{"formula": "(010) In3Al2GaP3As3 surface", "sg": "Cm", "case": "film thickness 18.4 Å", "xc": "DFT-PBEsol", "average distance from each atom to its closest neighbor [Å]": 2.421, "separation of the film's two opposite outermost atomic planes [Å]": 16.96, "shortest nearest-neighbor distance [Å]": 2.324}
{"formula": "LiAlS2", "sg": "P3m1", "case": "(11-20) surface, 11.3 Å film", "xc": "DFT-PBEsol", "average distance from each atom to its closest neighbor [Å]": 2.234, "separation of the film's two opposite outermost atomic planes [Å]": 10.50, "shortest nearest-neighbor distance [Å]": 2.109}
{"formula": "TiSnSe4", "sg": "Imma", "case": "(110) surface, 7.8 Å film", "xc": "DFT-PBEsol", "average distance from each atom to its closest neighbor [Å]": 2.513, "separation of the film's two opposite outermost atomic planes [Å]": 6.012, "shortest nearest-neighbor distance [Å]": 2.415}
{"formula": "ScInAl2N4 (scandium indium aluminum nitride)", "sg": "R-3m", "case": "(11-20) surface, film thickness 6.2 Å", "xc": "DFT-PBE", "average distance from each atom to its closest neighbor [Å]": 1.956, "separation of the film's two opposite outermost atomic planes [Å]": 5.079, "shortest nearest-neighbor distance [Å]": 1.879}
{"formula": "(010) InGa3P2As2 surface", "sg": "Cm", "case": "film thickness 10.0 Å", "xc": "DFT-PBEsol", "average distance from each atom to its closest neighbor [Å]": 2.388, "separation of the film's two opposite outermost atomic planes [Å]": 8.534, "shortest nearest-neighbor distance [Å]": 2.316}
{"formula": "(11-20) Cd5S3Se2 surface", "sg": "R3m", "case": "film thickness 6.4 Å", "xc": "DFT-PBE", "average distance from each atom to its closest neighbor [Å]": 2.539, "separation of the film's two opposite outermost atomic planes [Å]": 4.762, "shortest nearest-neighbor distance [Å]": 2.488}
{"formula": "MgZnO2 (magnesium zinc oxide)", "sg": "Cmmm", "case": "(010) surface, film thickness 7.9 Å", "xc": "DFT-PBE", "average distance from each atom to its closest neighbor [Å]": 1.914, "separation of the film's two opposite outermost atomic planes [Å]": 6.977, "shortest nearest-neighbor distance [Å]": 1.906}
{"formula": "CuInSe2 (copper indium selenide)", "sg": "P3m1", "case": "(11-20) surface, film thickness 4.1 Å", "xc": "DFT-PBEsol", "average distance from each atom to its closest neighbor [Å]": 2.385, "separation of the film's two opposite outermost atomic planes [Å]": 2.635, "shortest nearest-neighbor distance [Å]": 2.316}
{"formula": "PtGe2 (platinum germanide)", "sg": "Pnnm", "case": "(010) surface, film thickness 12.6 Å", "xc": "DFT-PBE", "average distance from each atom to its closest neighbor [Å]": 2.511, "separation of the film's two opposite outermost atomic planes [Å]": 10.82, "shortest nearest-neighbor distance [Å]": 2.474}
{"formula": "orthorhombic PtSi", "sg": "Pnma", "case": "(010) surface, 5.4 Å film", "xc": "DFT-PBE", "average distance from each atom to its closest neighbor [Å]": 2.396, "separation of the film's two opposite outermost atomic planes [Å]": 3.502, "shortest nearest-neighbor distance [Å]": 2.382}
{"formula": "YInSSe2", "sg": "R3m", "case": "sheet, 1 layer", "xc": "PBE+D3(BJ)", "average distance from each atom to its closest neighbor [Å]": 2.704, "vertical height h between the lowest and highest atoms [Å]": 6.333, "a [Å]": 4.001}
{"formula": "Mg2AgZn", "sg": "Fm-3m", "case": "(110) surface, 9.4 Å film", "xc": "DFT-PBE", "average distance from each atom to its closest neighbor [Å]": 2.868, "separation of the film's two opposite outermost atomic planes [Å]": 7.381, "shortest nearest-neighbor distance [Å]": 2.860}
{"formula": "(111) L12 LaPd3 surface", "case": "film thickness 4.8 Å", "xc": "DFT-PBEsol", "average distance from each atom to its closest neighbor [Å]": 2.801, "separation of the film's two opposite outermost atomic planes [Å]": 2.871, "shortest nearest-neighbor distance [Å]": 2.747}
{"formula": "(001) InTe-II surface", "case": "film thickness 15.7 Å", "xc": "DFT-PBE", "average distance from each atom to its closest neighbor [Å]": 3.103, "separation of the film's two opposite outermost atomic planes [Å]": 13.13, "shortest nearest-neighbor distance [Å]": 3.052}
{"formula": "AgGaO2", "sg": "P3m1", "case": "(11-20) surface, 9.4 Å film", "xc": "DFT-PBEsol", "average distance from each atom to its closest neighbor [Å]": 1.937, "separation of the film's two opposite outermost atomic planes [Å]": 8.829, "shortest nearest-neighbor distance [Å]": 1.775}
{"formula": "ScAlO3 (scandium aluminum oxide)", "sg": "R3c", "case": "(11-20) surface, film thickness 7.7 Å", "xc": "DFT-PBE", "average distance from each atom to its closest neighbor [Å]": 1.895, "separation of the film's two opposite outermost atomic planes [Å]": 6.703, "shortest nearest-neighbor distance [Å]": 1.816}
{"formula": "Th-Hg compound ThHg2", "case": "(11-20) slab, thickness ~7 Å, Zn replacing the outermost Hg atoms", "xc": "DFT-PBEsol", "average distance from each atom to its closest neighbor [Å]": 2.837, "vertical height h between the lowest and highest atoms [Å]": 4.652, "nearest-neighbour distance from a substitution site to the rest of the slab [Å]": 2.780}
{"formula": "MgSn2O3", "sg": "P21/m", "case": "(010) surface, 6.0 Å film", "xc": "DFT-PBE", "average distance from each atom to its closest neighbor [Å]": 2.065, "separation of the film's two opposite outermost atomic planes [Å]": 4.273, "shortest nearest-neighbor distance [Å]": 1.960}
{"formula": "Ag", "case": "(111) slab, thickness ~10 Å, Al replacing the outermost Ag atoms", "xc": "DFT-PBE", "average distance from each atom to its closest neighbor [Å]": 2.848, "vertical height h between the lowest and highest atoms [Å]": 7.043, "nearest-neighbour distance from a substitution site to the rest of the slab [Å]": 2.848}
{"formula": "(11-20) Ga3P2As surface", "sg": "P3m1", "case": "film thickness 3.9 Å", "xc": "DFT-PBEsol", "average distance from each atom to its closest neighbor [Å]": 2.311, "separation of the film's two opposite outermost atomic planes [Å]": 2.630, "shortest nearest-neighbor distance [Å]": 2.285}
{"formula": "(100) orthorhombic Bi2Se3 surface", "case": "film thickness 17.5 Å", "xc": "DFT-PBE", "average distance from each atom to its closest neighbor [Å]": 2.781, "separation of the film's two opposite outermost atomic planes [Å]": 18.32, "shortest nearest-neighbor distance [Å]": 2.690}
{"formula": "(11-20) WSiC2 surface", "sg": "R3m", "case": "film thickness 9.3 Å", "xc": "DFT-PBEsol", "average distance from each atom to its closest neighbor [Å]": 1.894, "separation of the film's two opposite outermost atomic planes [Å]": 8.026, "shortest nearest-neighbor distance [Å]": 1.799}
{"formula": "PtNiGe2 (platinum nickel germanide)", "sg": "Pmn21", "case": "(100) surface, film thickness 5.3 Å", "xc": "DFT (LDA)", "average distance from each atom to its closest neighbor [Å]": 2.346, "separation of the film's two opposite outermost atomic planes [Å]": 3.534, "shortest nearest-neighbor distance [Å]": 2.276}
{"formula": "Ni3Sn2Sb2", "sg": "C2/m", "case": "(001) surface, 10.4 Å film", "xc": "DFT-PBE", "average distance from each atom to its closest neighbor [Å]": 2.557, "separation of the film's two opposite outermost atomic planes [Å]": 8.484, "shortest nearest-neighbor distance [Å]": 2.457}